Formula  Space group  lab value  Theory  Result
Ba2CuZn  R3m  -  isotropic Eliashberg theory in PBEsol  isotropic Migdal–Eliashberg critical temperature 0.2 K
BaYCuS3  Cmcm  -  hybrid DFT (HSE06)  theoretical band-gap energy 2.11 eV
Li2O  Fm-3m  band gap 8.0 eV (single crystal)  DFT (r2SCAN)  theoretical band-gap energy 5.77 eV
GaSnSbO6  P312  -  DFT (r2SCAN)  volume per atom 11.0 A^3/atom
ScVB4  Immm  -  phonons alone in PBEsol, at 300 K  electron mean free path λ (300 K) 27.3 nm
InNbOF4  P21/c  -  r2SCAN+rVV10  net magnetic moment μ 0.00 μ_B/atom
V6IrGa  Pm-3  -  DFT (r2SCAN)  electrical resistivity at 300 K 78.3 μΩ cm
YRu2Ge2  I4/mmm  -  DFT-PBEsol  phonon contribution to the resistivity at room temperature along the best-conducting axis 14.32 μΩ cm; resistivity anisotropy ρ_max/ρ_min 1.96; ρ(300 K) for 8 nm × 8 nm wire 23.5 μΩ cm
Zr3In  Pm-3m  -  DFT (r2SCAN)  ΔE_f -0.30 eV per atom
InSiHS  P-3m1  -  r2SCAN+rVV10  conduction-band density of states effective mass 0.37 m_e; minimum directional electron effective mass 0.26 m_e; electron effective mass in the heaviest direction 0.93 m_e; energy of the next band above the CBM at the same k-point, relative to the CBM 1.52 eV; DOS effective mass m_d* for holes 1.66 m_e; effective hole mass m_h* along the direction of smallest mass 0.34 m_e
BaPtCd2  Cmcm  -  DFT (r2SCAN)  calculated density 8.85 g/cm^3; signed distance to the hull of all other phases (positive above) -21 meV atom⁻¹; cohesive energy per atom 3.06 eV per atom; density of states at the Fermi level 0.48 per eV per atom
La5Ru2  C2/c  -  r2SCAN, from the Fermi surface  average plasma frequency ω_p 1.91 eV
PdPt4PbGe  P4/mmm  -  DFT (r2SCAN)  volume per atom 16.8 A^3/atom
Ge(SeO3)2  Pa-3  -  r2SCAN+D4  net magnetic moment μ 0.00 μ_B/atom
ThSnPo  I4/mmm  -  linear response in PBEsol  EPC constant λ 0.12
PdPtSn2Se2  P21  -  r2SCAN+rVV10  static dielectric constant 31.5
MgGe2As2Se2  P-3m1  -  hybrid DFT (HSE06)  theoretical band-gap energy 1.10 eV
Tl2PoBr6  Fm-3m  -  r2SCAN+rVV10  ΔE_f -0.74 eV per atom
ZnBN  R-3m  -  r2SCAN+rVV10, from the optical spectrum  plasma frequency of the conduction electrons 5.20 eV
Zr3Ga5  Cmcm  -  DFT (r2SCAN)  net magnetic moment μ 0.00 μ_B/atom
Cr2UO6  P-31m  -  r2SCAN+U  net magnetic moment μ 0.00 μ_B/atom
InNbS2  P-6m2  -  r2SCAN+rVV10  net magnetic moment μ 0.00 μ_B/atom
SrCd3O4  Cmmm  -  r2SCAN with independent particles and r2SCAN's gap  IPA optical dielectric constant 5.22; variation of the optical absorption onset with polarisation 0.15 eV
cubic perovskite NaBeH3  -  -  DFT (r2SCAN)  theoretical band-gap energy 1.26 eV